formula & space group & theory & mean interatomic distance between tantalum and its 4 nearest neighbouring atoms [Å] \\
\hline
ZrTaSiGe & Pmmm, No. 47 & DFT-PBE & 2.688 \\